Computed values

- Zr2Hf2S3Se5 (No. 156): HISS calculated band-gap energy 1.27 eV